Simulation summary

Gd2Co7 (space group R-3m)
functional: DFT-r2SCAN
formation energy per atom: -0.08 eV per atom

NaPt2AlO6 (space group C2/m)
functional: r2SCAN+rVV10
computed Eg^dir: 2.30 eV

GdPaPt2 (space group P21/m)
functional: DFT-r2SCAN
formation energy per atom: -1.13 eV per atom

Nb4Tl2C3 (space group P-3m1)
functional: DFT-r2SCAN
ρ_calc: 10.01 g/cc
energy relative to competing phases: 97 meV/atom
cohesive energy (E_coh): 6.29 eV per atom
Fermi-level density of states: 0.40 per eV per atom